Calculated properties

Ba2SrCaO8 [Immm] by DD-RSH-CAM → calculated VBM–CBM gap 6.43 eV